DFT results

Within PBE, tetragonal Ca1 Cu1 N1 in P4₂/mmc is found to have a calculated direct band gap of 0.36 eV.

cubic Ga1 Si1 V6 in Pm-3 was studied in r2SCAN, where its largest local moment equals 0.27 Bohr magnetons, its net magnetization equals 0.26 T and its magnitude of the spin polarization at the Fermi level equals 41 %.

tetragonal Ba1 I4 Mg1 in I-42m was studied in HSE06, where its calculated direct band gap equals 4.55 eV.

orthorhombic B4 Mg1 V1 in Immm (nonmagnetic calculation) was studied in r2SCAN, where its V/N equals 8.4 Å³ per atom.

Within r2SCAN, cubic F7 Rb4 in I23 is found to have a shear modulus of elasticity of 5 GPa and a tensile modulus of 15 GPa.

Within r2SCAN+rVV10, CsRbFe2Te4 in Cm is found to have a formation energy of -0.64 eV atom⁻¹.

cubic Al1 Ti2 W1 in Fm-3m (compare: structure) was studied in PBEsol against the same structure, where its PBEsol energy relative to the lower-energy structure in its trial report equals 36 meV atom⁻¹.

Experimentally, Sr (Fm-3m) has a cohesive energy of 39 kcal/mol, or 1.69 eV per atom (0 K, sublimation energy). Experimentally, Sr (α, Fm-3m) has a density of 2.6 g/cm³ (300 K). Sr in Fm-3m (no spin) was studied in r2SCAN, where its mass density equals 2.56 g/cm3, its cohesive energy equals 1.79 eV atom⁻¹ and its electronic DOS g(EF) equals 1.539 per eV per atom.